First-principles data

- 3C-SiC, B_C-V_C pair, 3C polytype, charge 0, spin 1/2, about Cs symmetry, nucleus: Si with 3 C at 1.87 to 1.92 Å, with the most spin: r2SCAN on HSE06 geometries (remark: the isotropic part lacks core polarization) isotropic part of the ²⁹Si hyperfine tensor -177 MHz, axial spin-dipolar term b of the ²⁹Si A-tensor (A∥ = a_iso + 2b) -20.6 MHz
- aqueous [Zr(C2H4NO2)(OH)(H2O)4]²⁺ ion, pentagonal bipyramidal, singlet, ligand bound by 1 O on N and 1 carbonyl O, protonated at amide N; ligand, in any protonation state: acetohydroxamate: ωB97M-V/SMD//B3LYP-D4 with no outer waters Wiberg bond order from Zr to the ligand's O on N 0.63, Zr–O (ligand carbonyl) Wiberg bond order 0.50, Wiberg bond index (WBI) between Zr and the hydroxo ligand 1.05, smallest WBI between Zr and a coordinated water molecule 0.33, highest Wiberg bond index (WBI) between Zr and a coordinated water molecule 0.38
- a-InGaZnO (In:Ga:Zn = 1:3:6), Zn atom (bonded to 4 O; 2.31 Å from the defect) at interstitial H (charge +1; as a hydroxyl; nearest metals Zn at 2.3 Å, Zn at 2.4 Å, Zn at 2.8 Å, Zn at 2.9 Å and In at 2.9 Å): DFT-r2SCAN (remark: such values missed their lab check; a learned potential made the glass; the sign means little, as η is near 1) QCC C_Q for Zn-67 -15.1 MHz, asymmetry η_Q of the quadrupole coupling tensor 0.98
- EtOH adsorbed on AlN(10-10), with one NH2 on each top Al and one H on each top N, molecularly adsorbed at 1.08 per nm²: rev-vdW-DF2//r2SCAN+rVV10 (remark: not checked against measurements) energy of adsorption, negative when adsorption is favorable -0.57 eV
- bare NiAl(110), ordered monolayer of the alcohol C8H18O (R-OH → RO* + ½ H2, R = octyl), 3.46 molecules per nm², 2 per cell: r2SCAN+rVV10 on rev-vdW-DF2 geometries (remark: this kind of calculation missed its lab check; such changes were mostly too negative) WF shift vs. uncoated substrate -1.88 eV
- amorphous Ga-Zn oxide (Ga:Zn = 1:1), Zn atom (with a share of the trapped electrons; neighbours O at 1.90 and 2.09 Å; nearest metal Zn at 2.62 Å; 1.56 Å from the defect) at an O vacancy (charge 0; the missing O was bonded to 1 Ga and 3 Zn; nearest metals Zn at 1.6 Å, Zn at 1.6 Å, Zn at 1.9 Å, Ga at 2.2 Å and Ga at 3.2 Å): r2SCAN ΔSCF (remark: not checked against measurements; a learned potential made the glass) E_B(Zn 2p) − ⟨E_B(Zn 2p, defect-free film)⟩ 0.54 eV
- amorphous GeS2, one CO2 molecule: r2SCAN+rVV10 (remark: not checked against measurements; a learned potential made the glass; in some cells the barrier is only a lower bound for its path) median permeation barrier over 5 cells (highest point on the lowest-barrier path through the glass, relative to the free gas) 0.28 eV, gas permeation activation barrier with zero-point vibrational energy (free gas to the highest point on the easiest path through the amorphous matrix, median for 5 cells) 0.30 eV
- Si2H6 adsorbed on Ru/Si-terminated CsCl-type RuSi(110) precovered with 13.4 O per nm², 0.97 nm² cell: r2SCAN+rVV10//rev-vdW-DF2 (remark: the same calculation in rev-vdW-DF2 missed its lab check on clean surfaces; the surface itself rearranges; it may split as it lands; the layer has a lower arrangement that the search missed; may include a further rebuilding of the surface) E_ad (negative = bound) -0.42 eV
- the reaction H2O* → OH* + H* on Rh(111) precovered with 1.9 (EtCp) per nm², 1.57 nm² cell: optB88-vdW//rev-vdW-DF2 (remark: not checked against measurements) reaction energy for separately adsorbed reactants and products -0.03 eV
- B3 AlSb, vacancy on Sb's site, BTE-RTA, T = 300 K, q = +1, n_def = 1e20 cm⁻³, carrier-phonon scattering not included: PBEsol (partly with r2SCAN force constants) + T-matrix and Boltzmann transport (remark: the same calculation in r2SCAN missed its lab check on dopants that give free carriers; the defect's scattering is probably a little low; a lower structure may have been missed; this charge state may not be the stable one; rough, as an atom is too loosely held to be harmonic) frequency up to which the spectral thermal conductivity integrates to 50% of κ_lat 0.69 THz, phonon mean free path (MFP) at which cumulative κ reaches 50% of the total 460 nm
- amorphous In-Ga oxide (In:Ga = 3:1), In atom (bonded to 6 O; 3.70 Å from the defect) at an O vacancy holding one H (charge +1; as H on metal; the missing O was bonded to 3 In and 1 Ga; nearest metals In at 2.1 Å, Ga at 2.2 Å, In at 2.2 Å, In at 2.5 Å and In at 3.4 Å): DFT-r2SCAN (remark: not checked against measurements; a learned potential made the glass; without the cell's charged background, about 0.2 eV higher per unit of positive charge; with the core hole its sign may differ) initial-state indium 1s core-electron binding energy minus its mean value in the film without defects 0.25 eV, initial-state indium 1s core-electron binding energy minus that of the same atom without the defect 0.22 eV
- α-Al2O3, Ca_Al-Cu_i pair, charge -1, spin 1/2, about C3 symmetry, nucleus: O with 4 Al at 1.83 to 2.02 Å, 4.82 Å from the atom with the most spin, mean of 3 alike: DFT-HSE06 (remark: this charge is never the stable one) isotropic ¹⁷O HFCC -5.75 MHz, ¹⁷O anisotropic hfi parameter (A∥ − a)/2 -0.30 MHz, ¹⁷O NQCC 2.13 MHz, asymmetry of the EFG tensor 0.18, Voronoi atomic spin population ρ 0.002 electrons, s-orbital spin population in the atom's PAW sphere 0.001 electrons
- amorphous In-Zn-O with In:Zn = 1:2, O atom (neighbours Zn at 2.00 Å (which has 4 O), In at 2.12 Å (5 O), In at 2.17 Å (5 O), In at 2.42 Å (6 O); 2.68 Å from the defect) at an O vacancy (charge +2; the missing O was bonded to 2 In and 2 Zn; nearest metals Zn at 2.2 Å, Zn at 2.7 Å, In at 2.8 Å, In at 3.0 Å and Zn at 3.1 Å): LAK with a full core hole on r2SCAN geometries (remark: such values missed their lab check; a learned potential made the glass) O K-edge absorption onset shift relative to the same atom without the defect 0.00 eV, O K-edge absorption centroid shift relative to the same atom without the defect 0.08 eV
- the aqueous reaction SiH(NH2)2(SiH3) + H2O2 → SiH(NH2)2(OSiH3) + H2O, undissociated molecules at 1 mol/L in pure water, no explicit solvent: ωB97M-V/C-PCM//B3LYP-D4 (remark: checked against only a few measurements) Gibbs free energy change for the reaction at 25 °C -546.0 kJ mol⁻¹
- a Ge dangling bond (backed by three Ge) near the interface of Al2O3 on Ge(001), 0.6 Å into the Ge from interface 2, the lower (001) face of Ge against Al2O3, total charge 0, reaction: among the atoms of Ge• + HCl, a step that breaks O-Al, Al-Cl, O-H and Al-Cl and forms Ge-Cl, Ge-H and Al-O: DFT-r2SCAN (remark: one path at one site in one model; not checked against measurements) reaction energy, ΔE 2.02 eV
- Mo3Si in Pm-3n, no. 223, point defect Ta_Mo: DFT-r2SCAN (remark: not checked against measurements) solution energy of Ta relative to bulk Ta and bulk Mo -0.26 eV